compound & symmetry & system & functional & remark & result & measured \\
\hline
Cs2SiF6(1 1 0) surface & Fm-3m & 12.5 Å slab & HSE06@PBE & - & calculated smallest direct gap 8.590 eV & - \\
Y2GaInN4(11-20) surface & R-3m & 6.7 Å slab & PBEsol & - & electron affinity 2.99 eV & - \\
ordered GaTe0.5Se0.5 & P-3m1 & freestanding sheet, 2 monolayers & PBE+D3(BJ) & - & cleavage energy 0.28 J/m² & - \\
ordered In0.5Ga1.5O3 & R3 & Ge_Ga (site 1 of 3), 1 of 12 replaced & revPBE & - & calculated widest gap near the Fermi level 1.964 eV; calculated gap between filled and empty levels 0.000 eV & In0.5Ga1.5O3 (alloy): band gap = 4.55 eV (PLD film) \\
YSc4N5 & Immm & - & r2SCAN & - & lattice constant a 3.241 Å; lattice constant b 4.608 Å; lattice constant c 16.25 Å & - \\
Cd2SnO4 & - & (010) surface slab, ~10 Å thick, outermost Cd replaced by Zn & PBE & - & ionization potential 6.78 eV & - \\
GaAl2Sb3 & Cm & neutral Ga vacancy, 36-atom cell, from the pure elements & PET-OMat-S (machine-learned potential) & - & formation energy 2.30 eV & - \\
ordered Cd0.5Hg0.5Te(11-20) surface & P3m1 & 9.2 Å slab & HSEsol & - & calculated band gap 1.77 eV & - \\
novgorodovaite (CaCH2O3Cl) & - & Li_i⁰, 32-atom supercell, referenced to the pure elements & MS2 & doubtful: it includes the strain energy of another functional's geometry & formation energy -0.40 eV & - \\
RuNiGe2(1 0 0) surface & Pmn21 & 7.9 Å slab & LDA & - & calculated band gap 0.00 eV & - \\
InScAl2O6 & P21/c & - & r2SCAN & - & volume 10.9 Å³ per atom & - \\
Mg2ZnO3 & P21/m & Vac_O⁰ (next to 5 Mg and 1 Zn), 24-atom supercell, referenced to the pure elements & MACE-MPA-0 (machine-learned potential) & - & formation energy 6.54 eV & - \\
Sn3SSe5 & - & freestanding sheet & WC & doubtful & electron affinity 5.03 eV & - \\
rock-salt ScN(0 0 1) surface & - & 4.5 Å slab & PBE & - & electron affinity 2.85 eV & - \\
Ge3C & R3m & (11-20) surface, 7.3 Å film & PBE & - & mean distance to the nearest neighbour 2.107 Å; distance between the film's outermost nuclei 6.915 Å; shortest distance between two atoms 1.937 Å & - \\
α-Ti & P63/mmc & - & LDA & - & density of states within about 0.2 eV of the Fermi level 1.058 states/eV per atom; mean Fermi velocity 2.768 10⁵ m/s & - \\